Computed values

Within MGGAC, ScAgHfS4 [Imma] is found to have a directional harmonic mean hole mass ⟨1/mh*⟩⁻¹ of 0.464 m₀.
Within HSEsol, Li substituting for Zn in SrAgZnSi2 [I-4m2] (1 in 5) is found to have an electronic density of states near the Fermi level (within about 0.4 eV) of 0.206 states/eV per atom.
Within r²SCAN+rVV10, FeCo₅Ni₁₂ [Cmmm] is found to have a net spin moment of 1.13 μ_B/atom.
Within MS0, a (010) film of Cr2B (about 7 Å thick) is found to have a work function Φ of 3.91 eV.
Sc₃GaCN [P-3m1] was studied in r²SCAN+SOC, where its electronic density of states near the Fermi level (within about 0.4 eV) equals 0.543 states/eV per atom.
TiCoSi [P-62m] was studied in hybrid DFT (HSE06) (remark: doubtful: the average over energy may be far from the value at the Fermi level itself, and can even change the other way), where its electronic density of states near the Fermi level (within about 0.4 eV) equals 0.321 states/eV per atom.
RuRh₃ [Pm-3m] was studied in r²SCAN+SOC (remark: doubtful: it includes the strain energy of another functional's geometry), where its ΔEf equals 0.04 eV per atom.
Within PET-OMAD-S (machine-learned potential), HfZrTi₂As₂ [I4mm] is found to have a GH of 58.98 GPa, a polycrystalline Young's modulus (Hill) of 153.7 GPa, an elastic stiffness constant C11 of 177.7 GPa, an elastic stiffness constant C12 of 125.7 GPa, an elastic stiffness constant C13 of 81.51 GPa and an elastic stiffness constant C33 of 235.1 GPa.